DFT results

r²SCAN on r²SCAN+rVV10 geometries gives a surface Pt atom (bonded to H and 9 Pt, and to Si of the adsorbate; 0.2 Å above the adsorbate-free surface's top heavy atom) beside reacted SiH2I2 (split into SiH (on Pt), H (on Pt) and 2 × I (on Pt)) on clean Pt(111) surface (at a coverage of 0.94/nm²) (remark: other products may be lower) an initial-state Bader charge of Pt (no core hole) of -0.41 e and a Bader atomic charge q(Pt) in the core-hole final state, hole charge counted of -0.28 e.
r²SCAN predicts that platinum substituting for niobium in NbC (niobium monocarbide) (space group Fm-3m, cubic) has a Pt Bader charge of 0.44 e, a local magnetic moment on Pt of 0 Bohr magnetons, a defect relaxation volume of 0.1 Å³ and a closest Pt-C contact of 2.24 Å.
r²SCAN predicts that vacancy-mediated migration of platinum in ScAl (space group Pm-3m, cubic) (Sc-site substitutional–vacancy pair, vacancy also on the Sc site) has a Q<sub>Bader</sub>(Pt), lowest-energy state of -3.32 e, a μ(Pt) in the lowest-energy state of 0 Bohr magnetons, a relaxation volume in the lowest-energy state of -17.2 Å³, a closest Pt-Al contact in the lowest-energy structure of 2.61 Å and a closest Pt-Sc contact in the lowest-energy structure of 3.33 Å.
r²SCAN predicts that platinum in place of an palladium atom in amorphous Pd<sub>80</sub>Si<sub>20</sub> (mean of the per-site values) (remark: a learned potential made the glass) has a q<sub>Bader</sub>(Pt) of -0.74 e, a Bader volume of Pt of 18.4 Å³, a magnetic moment of Pt of 0 Bohr magnetons and a shortest Pt–X distance (X = any atom) of 2.36 Å.
r²SCAN gives platinum in place of an tantalum atom in amorphous Ir<sub>45</sub>Ta<sub>55</sub> (mean of the per-site values) (remark: a learned potential made the glass) a q<sub>Bader</sub>(Pt) of -1.21 e, a Bader volume of Pt of 18.6 Å³, a magnetic moment of Pt of 0 Bohr magnetons and a shortest Pt–X distance (X = any atom) of 2.66 Å.